{"formula": "formation of [Ni(C3H4N2)2(H2O)4]²⁺ from [Ni(C3H4N2)(H2O)5]²⁺ and C3H4N2 in aqueous solution with release of H2O", "case": "ligand, in any protonation state: pyrazole", "xc": "r²SCAN-D4/SMD//B3LYP-D4 with 12 explicit outer waters", "remark": "the same calculation in ωB97M-V/SMD missed its lab check; the method's mean absolute error on like measurements is 1.9 log units", "log K for binding at 25 °C": 2.4}
{"formula": "the aqueous equilibrium [Mg(H2O)6]²⁺ + H2PO4⁻ ⇌ [Mg(H2PO4)(H2O)5]⁺ + H2O", "case": "ligand, in any protonation state: phosphate", "xc": "PBE0-D3(BJ)/SMD//B3LYP-D4 with no outer waters", "remark": "the same calculation in ωB97M-V/SMD missed its lab check; the method's mean absolute error on like measurements is 8.8 log units", "log K for binding at 25 °C": 4.4}
{"formula": "reaction of [Pt(H2O)4]²⁺ with C2H4NO2⁻ in water to give [Pt(C2H4NO2)(H2O)2]⁺ and 2 H2O", "case": "ligand, in any protonation state: glycinate", "xc": "PBE0-D3(BJ)/SMD//B3LYP-D4 with no outer waters", "remark": "the same calculation in ωB97M-V/SMD missed its lab check; the method's mean absolute error on like measurements is 8.8 log units", "log K for binding at 25 °C": 32.6}
{"formula": "displacement of 2 H2O from aqueous [Sc(H2O)7]³⁺ by one H2PO4⁻ anion to form [Sc(H2PO4)(H2O)5]²⁺", "case": "ligand, in any protonation state: phosphate", "xc": "ωB97M-V/SMD//B3LYP-D4 with 12 explicit outer waters", "remark": "this method missed its lab check; the method's mean absolute error on like measurements is 1.8 log units", "log K for binding at 25 °C": 3.8, "standard reaction Gibbs energy at 25 °C [kJ mol⁻¹]": -21.6}
{"formula": "complexation equilibrium [VF4(H2O)2]⁻(aq) + F⁻(aq) ⇌ [VF5(H2O)]²⁻(aq) + H2O", "xc": "ωB97M-V/SMD//B3LYP-D4 with no outer waters", "remark": "this method missed its lab check; the method's mean absolute error on like measurements is 8.1 log units", "log K for binding at 25 °C": 9.1, "standard reaction Gibbs energy at 25 °C [kJ mol⁻¹]": -52.0}
{"formula": "formation of [Fe(HCO3)(OH)(H2O)4]⁺ and H2O from [Fe(H2O)6]³⁺ and CO3²⁻ in aqueous solution", "case": "ligand, in any protonation state: carbonate", "xc": "ωB97M-V/SMD//B3LYP-D4 with no outer waters", "remark": "this method missed its lab check; the method's mean absolute error on like measurements is 8.1 log units", "log K for binding at 25 °C": 33.6, "standard reaction Gibbs energy at 25 °C [kJ mol⁻¹]": -191.9}
{"formula": "the aqueous equilibrium [Ga(C2O4)(H2O)4]⁺ + C2O4²⁻ ⇌ [Ga(C2O4)2(H2O)2]⁻ + 2 H2O", "case": "ligand, in any protonation state: oxalate", "xc": "PBE0-D3(BJ)/SMD//B3LYP-D4 with 12 explicit outer waters", "remark": "the same calculation in ωB97M-V/SMD missed its lab check; the method's mean absolute error on like measurements is 2.2 log units", "log K for binding at 25 °C": 6.1}
{"formula": "complexation equilibrium [Mg(H2O)6]²⁺ + Cl⁻ ⇌ [MgCl(H2O)5]⁺ + H2O in water", "xc": "r²SCAN-D4/SMD//B3LYP-D4 with 12 explicit outer waters", "remark": "the same calculation in ωB97M-V/SMD missed its lab check; the method's mean absolute error on like measurements is 1.9 log units", "log K for binding at 25 °C": -2.7}